Calculated properties

[HSE06 hybrid DFT] monoclinic Tl2PbCl8 (space group No. 12): calculated smallest direct gap = 3.21 eV, calculated band gap with SOC = 2.87 eV, calculated minimum direct band gap with spin-orbit coupling = 3.18 eV
[HSE06 hybrid DFT] C16H13ClN2S (space group P-1): calculated smallest direct gap = 2.45 eV, calculated band gap with SOC = 2.42 eV
[HSE06 hybrid DFT] tetragonal Cs2AgZnF6 (space group No. 139): calculated smallest direct gap = 1.35 eV
[HSE06 hybrid DFT] monoclinic BiMnCl6 (space group No. 5): calculated smallest direct gap = 1.70 eV, calculated band gap with SOC = 1.59 eV
[GW (G0W0 from r2SCAN)] Bi2O2S (space group P-3m1): calculated smallest direct gap = 2.79 eV, quasiparticle weight at the valence band maximum = 0.76, renormalisation factor Z at the conduction-band minimum = 0.81, calculated band gap with SOC = 1.86 eV, calculated minimum direct band gap with spin-orbit coupling = 1.99 eV
[r2SCAN+rVV10] KCaAlTe3 (space group Cmcm): calculated smallest direct gap = 1.63 eV, calculated band gap with SOC = 1.50 eV
[HSE06 hybrid DFT] tetragonal Cs2AgPdCl5 (space group No. 123): calculated smallest direct gap = 2.18 eV, calculated band gap with SOC = 1.49 eV
[HSE06 hybrid DFT] rhombohedral Na6PtAs2 (space group No. 166): calculated smallest direct gap = 0.69 eV, calculated band gap with SOC = 0.32 eV, calculated minimum direct band gap with spin-orbit coupling = 0.58 eV
[r2SCAN+U] KV2O4(SeO3) (space group Pnma): calculated smallest direct gap = 2.05 eV
[HSE06 hybrid DFT] monoclinic Pb2CuPuO8 (space group No. 12): calculated smallest direct gap = 2.19 eV
[r2SCAN+U+rVV10] trigonal K3HgMn2Cl9 (space group No. 164): calculated smallest direct gap = 2.11 eV, calculated band gap with SOC = 2.06 eV
[HSE06 hybrid DFT] triclinic Zr2ON2 (space group No. 1): calculated smallest direct gap = 2.96 eV, calculated band gap with SOC = 2.78 eV
[HSE06 hybrid DFT] triclinic Li2AgPuCl8 (space group No. 2): calculated smallest direct gap = 1.58 eV
[HSE06 hybrid DFT] monoclinic AgS2 (space group No. 12): calculated smallest direct gap = 1.07 eV, calculated band gap with SOC = 0.27 eV
[HSE06 hybrid DFT] Tl2Ba3UO9 (space group P-3m1): calculated smallest direct gap = 2.59 eV, calculated band gap with SOC = 2.17 eV, calculated minimum direct band gap with spin-orbit coupling = 2.53 eV
[HSE06 hybrid DFT] trigonal ordered Hg0.5Cd0.5Te (space group No. 156): calculated smallest direct gap = 0.61 eV, calculated band gap with SOC = 0.32 eV, calculated minimum direct band gap with spin-orbit coupling = 0.32 eV
[HSE06 hybrid DFT] cubic TaSBr (space group No. 216): calculated smallest direct gap = 1.21 eV
[HSE06 hybrid DFT] orthorhombic CaSc2Te4 (space group No. 63): calculated smallest direct gap = 1.17 eV, calculated band gap with SOC = 0.40 eV, calculated minimum direct band gap with spin-orbit coupling = 0.94 eV
[HSE06 hybrid DFT] monoclinic NaHIBr (space group No. 8): calculated smallest direct gap = 4.77 eV, calculated band gap with SOC = 4.46 eV, calculated minimum direct band gap with spin-orbit coupling = 4.50 eV
[HSE06 hybrid DFT] triclinic C18H12F4MnN2O6 (space group No. 2): calculated smallest direct gap = 2.87 eV
[HSE06 hybrid DFT] rruffite (Ca2Cu(AsO4)2·2H2O): calculated smallest direct gap = 4.56 eV
[HSE06 hybrid DFT] monoclinic Nd(SO4)Cl (space group No. 14) (remark: 4f levels left out): calculated smallest direct gap = 6.26 eV
[HSE06 hybrid DFT] rhombohedral Na3PSe3S (space group No. 161): calculated smallest direct gap = 2.28 eV, calculated band gap with SOC = 2.25 eV
[HSE06 hybrid DFT] monoclinic CoTiV4O12 (space group No. 5): calculated smallest direct gap = 2.47 eV
[HSE06 hybrid DFT] monoclinic CsAgTeS3 (space group No. 14): calculated smallest direct gap = 2.79 eV, calculated band gap with SOC = 2.76 eV, calculated minimum direct band gap with spin-orbit coupling = 2.76 eV [experiment: CsAgTeS3 (β-KAgTeS3 type): band gap = 2.4 eV]
[HSE06 hybrid DFT] triclinic Cr3(P2O7)2 (space group No. 2): calculated smallest direct gap = 3.04 eV
[r2SCAN+rVV10] orthorhombic C7H3NO4Zn (space group No. 33): calculated smallest direct gap = 3.35 eV
[HSE06 hybrid DFT] triclinic C18H42O2OsP2 (space group No. 2): calculated smallest direct gap = 3.65 eV, calculated band gap with SOC = 3.49 eV, calculated minimum direct band gap with spin-orbit coupling = 3.49 eV
[GW (G0W0 from r2SCAN)] trigonal MgZn2As2 (space group No. 164): calculated smallest direct gap = 1.70 eV, quasiparticle weight at the valence band maximum = 0.78, renormalisation factor Z at the conduction-band minimum = 0.79, calculated band gap with SOC = 0.79 eV, calculated minimum direct band gap with spin-orbit coupling = 1.61 eV
[HSE06 hybrid DFT] tetragonal NiInIO6 (space group No. 102): calculated smallest direct gap = 2.57 eV, calculated band gap with SOC = 2.54 eV
[HSE06 hybrid DFT] triclinic C15H15F2N3O4S (space group No. 2): calculated smallest direct gap = 2.93 eV, calculated band gap with SOC = 2.91 eV
[HSE06 hybrid DFT] trigonal RbAgAl2Br8 (space group No. 147): calculated smallest direct gap = 4.55 eV, calculated band gap with SOC = 4.43 eV